Calculated properties

formula, space group, case, theory, remark, substitution energy E_sub [eV]
L12 Fe3Pt, -, "Au replacing Pt, substituted fraction x = 1/8", BEEF-vdW, doubtful: it includes the strain energy of another functional's geometry, 0.89
orthorhombic SiSe2, Ibam, "Ir substituting for Si, 1 in 12", SevenNet-l3i5 (machine-learned potential), doubtful: it includes the strain energy of another functional's geometry, 2.59
zinc-blende GaP, F-43m, "Cl substituting for P, 1 in 16", DFT-LDA, doubtful: it includes the strain energy of another functional's geometry, 1.70
NiAu3, C2/m, "Zn replacing Ni, substituted fraction x = 1/8", MACE-MPA-0 (machine-learned potential), -, -0.91
Na2Al2SSe3, C2, "Sb substituting for S, 1 in 6", SCAN, doubtful: it includes the strain energy of another functional's geometry, 3.58
NbAu2, P6/mmm, "Ni replacing Au, substituted fraction x = 1/18", HSE06 hybrid DFT, -, -0.16
VIr3, Pm-3m, "Mn replacing Ir, substituted fraction x = 1/24", vdW-DF-cx, doubtful: it includes the strain energy of another functional's geometry, 0.36
MgNb4O10, P1, "Zr replacing Nb (site 4 of 4), substituted fraction x = 1/8", r2SCAN meta-GGA, -, -2.23
Y3Ag3SnSe8, R-3m, "Pt replacing Ag, substituted fraction x = 1/6", GAM, doubtful: it includes the strain energy of another functional's geometry, 0.72
La2Rh4AgAs3, C222, "Pd substituting for Rh (site 2 of 3), 1 in 12", PET-OMat-S (machine-learned potential), -, 0.22
Hf6CN5, R-3, "As substituting for N (site 1 of 3), 1 in 20", r2SCAN meta-GGA, doubtful, 4.73
GeSb4S7, P-3m1, "Al substituting for Ge, 1 in 4", HSE06 hybrid DFT, doubtful: it includes the strain energy of another functional's geometry, -1.39